Computed values

Compound	Space group	Theory	Result
cubic Y₄Co₇Si₆	#229	r²SCAN	shortest Co–Si bond length 2.36 Å; shortest Y–Co bond length 2.83 Å
tetragonal Ti₂ZnIn	#123	r²SCAN	shortest Ti–Zn bond length 2.78 Å; nearest-neighbour In–In distance 2.89 Å
TaMo4Si3	I4/mcm	r²SCAN	nearest-neighbour Si–Si distance 2.49 Å; nearest-neighbour Ta–Ta distance 2.49 Å; shortest Mo–Si bond length 2.52 Å
cubic Zr₆InAl	#200	r²SCAN	nearest-neighbour Zr–Zr distance 2.77 Å; shortest Zr–Al bond length 3.12 Å; shortest Zr–In bond length 3.13 Å
monoclinic CsRbTiSe₂S	#12	r2SCAN+rVV10	shortest Ti–S bond length 2.20 Å; shortest Ti–Se bond length 2.33 Å; shortest Rb–S bond length 3.31 Å; shortest Cs–S bond length 3.56 Å
cubic YRuAl₃	#221	r²SCAN	shortest Ru–Al bond length 2.66 Å; shortest Y–Al bond length 2.96 Å
monoclinic C₃H₄CdIN₃S	#14	r2SCAN+rVV10	shortest C–H bond length 1.08 Å; shortest C–N bond length 1.31 Å; shortest C–S bond length 1.71 Å; shortest Cd–N bond length 2.23 Å; shortest Cd–I bond length 2.71 Å
tetragonal YGa₅Al	#123	r²SCAN	shortest Ga–Al bond length 2.62 Å; nearest-neighbour Ga–Ga distance 2.75 Å; shortest Y–Ga bond length 3.01 Å
monoclinic C₆H₁₆Cl₂N₂Pd	#9	r2SCAN+rVV10	shortest H–C bond length 1.09 Å; shortest N–C bond length 1.48 Å; shortest N–Pd bond length 2.07 Å; shortest Pd–Cl bond length 2.32 Å
CsNbCl6	C2/c	r2SCAN+rVV10	shortest Nb–Cl bond length 2.36 Å; shortest Cs–Cl bond length 3.55 Å
rhombohedral Ba₂Pt₆SiAs	#166	r²SCAN	shortest Pt–Si bond length 2.43 Å; shortest Pt–As bond length 2.46 Å; shortest Ba–Pt bond length 3.27 Å
trigonal Gd₂O₂(CN₂)	#164	r²SCAN	shortest C–N bond length 1.23 Å; shortest Gd–O bond length 2.27 Å